Calculated properties

r2SCAN run on tetragonal AuSr₈As₅ [I-4], La_Sr (site 2 of 2), 1-in-16 replacement finished: lattice constant a = 9.484 Å, lattice constant c = 9.479 Å, mean distance from the doped site to its 10 nearest neighbours = 3.419 Å, change in volume per atom = -0.351 %
optB88-vdW run on tetragonal Pd₂Mg₄Ca [P4₂/mnm], Cd_Mg, 1-in-16 replacement (remark: doubtful: it includes the strain energy of another functional's geometry) finished: substitution energy = 0.0 eV